Task: estimate the r2SCAN result for a Hf atom (bonded to 1 H at 1.97 Å and 6 O at 2.10 to 2.20 Å; bonded to the added H; 5.3 Å into the monoclinic HfO2(010) from the electrode's outer plane) at interstitial H (4.2 Å into the monoclinic HfO2(010) from the electrode's outer plane) in a stack of TiN(001)/m-HfO2(010)/TiN(001) stack (remark: one small model of the interface; the stack has a lower, rebuilt form; includes a wider rearrangement of the stack; atoms move off their sites).
Answer: Bader charge of Hf (ground state) 2.66 e

Task: estimate the r2SCAN result for a Hf atom (bonded to 5 O at 2.04 to 2.14 Å and 1 F at 2.28 Å; bonded to the added F; 2.9 Å into the amorphous HfO2 from the electrode's outer plane) at F on O's site (1.8 Å into the amorphous HfO2 from the electrode's outer plane) in a stack of amorphous HfO2 film with Ti3AlC(001) top and bottom electrodes (remark: one small model of the interface; the stack's own moments are left out).
Answer: Bader charge of Hf (ground state) 2.70 e and gain of electrons on the atom with a core hole (in the bands within about 1 eV of the Fermi level) 0.76

Q: What does r2SCAN give for Hf diffusion via vacancies in Mo2C (Pbcn) (on Mo's site, paired with a vacancy of Mo, axes a < c < b)?
A: The Bader charge of Hf (at the transition state) is 1.67 e, the magnetic moment of Hf (at the transition state) is 0 μB, the relaxation volume (at the transition state) is 1.7 Å³ and the shortest Hf-C distance (at the transition state) is 2.17 Å.

Q: What does r2SCAN give for the (Ta_Hf + Al_Hf) complex in baddeleyite-type HfO2 (charge 0)?
A: The Bader charge of Hf (one atom 4.3 Å from the defect's centre) is 2.65 e.

Task: estimate the r2SCAN result for amorphous Ru72B28 with one Ru atom replaced by Hf (mean over sites) (remark: a learned potential made the glass).
Answer: Bader charge of Hf 1.67 e, Bader volume of Hf 11.4 Å³, magnetic moment of Hf 0 μB and distance from Hf to its nearest atom 2.43 Å

Q: What does r2SCAN give for a Hf atom (bonded to 5 O at 2.05 to 2.27 Å and 1 H at 2.22 Å; bonded to the added H; 2.0 Å into the orthorhombic Hf0.5Zr0.5O2 from the electrode's outer plane that the polarization points towards) at interstitial H (1.4 Å outside the electrode's outer plane that the polarization points towards) in a stack of orthorhombic Hf0.5Zr0.5O2 sandwiched between W(001) electrodes (remark: one small model of the interface)?
A: The Bader charge of Hf (ground state) is 2.30 e and the gain of electrons on the atom with a core hole (in the bands within about 1 eV of the Fermi level) is 0.57.

Task: estimate the r2SCAN on r2SCAN+rVV10 geometries result for a Hf atom (bonded to 4 Cl, and to As of the surface) of intact adsorbed HfCl4 on clean (110)-oriented In0.5Ga0.5As surface (coverage 0.69 per nm²) (remark: the alloy is an ordered stand-in).
Answer: Bader charge of Hf (ground state) 2.25 e

Task: estimate the r2SCAN result for the (Hf_La + Hf_La) complex in hexagonal La2O3 (P-3m1) (charge 0, on the O site with 4 La at 2.37 to 2.45 Å, atom: Hf with 5 O at 2.06 to 2.13 Å, part of the defect).
Answer: Bader charge of Hf (ground state) 2.12 e